At the G0W0 from r2SCAN level, Li6ZnV3O3H6F23 (R3) shows a least direct gap by G0W0 from r2SCAN of 8.37 eV and an excess of the least direct gap over the band gap by G0W0 from r2SCAN of 0.00 eV.
At the G0W0 from r2SCAN level, Be2O(NO3)2 (Pa-3) shows a least direct gap by G0W0 from r2SCAN of 4.96 eV and an excess of the least direct gap over the band gap by G0W0 from r2SCAN of 0.00 eV.